α-cristobalite SiO2(101) with 4.9 single silanols per nm², etch step (*O)2SiF2 + COF2(g) → (*O)SiF3 + *OCOF (COF2 breaking the Si-O back bond; once the site has reacted with 1 HF), 1.63 nm² cell by HSE06-D3(BJ)//r²SCAN+rVV10 (remark: not checked against measurements) => adsorption energy of the pre-reaction complex (negative if exothermic) -0.41 eV, reaction energy from separated reactants to product -0.11 eV, product energy relative to the separated reactants at the best site found -0.45 eV
Si(100)-(2×1) passivated with one H per dimer atom (two per dimer), etch step H2O2(g) → H2O (near the surface, with no covalent bond to it) + O (on a further Si and a further Si), with the surface's Si-Si parted (the first reaction of H2O2 near the Si-Ge back bond of (*Ge)2(*SiH)SiH; Ge in place of two of the site's Si neighbours), surface area of 1.18 nm² per cell by RPBE//r²SCAN+rVV10 (remark: not checked against measurements) => adsorption energy of the unreacted molecule (negative = exothermic) 0.13 eV, reaction energy from the separated reactants to the product -3.98 eV